Simulation summary

* HfTiCu [I4mm]: WC E_form -0.12 eV/atom
* AlAs₃CdGeInSb [No. 1]: HSE06 hybrid DFT E_form -0.27 eV/atom